Simulation summary

| formula | space group | case | method | volume [Å³ per atom] |
|---|---|---|---|---|
| Ga$_7$N$_5$P$_2$ | I$\bar{4}$m2 | uniaxial [001] strain of -1% | DFT (PBEsol) | 13.5 |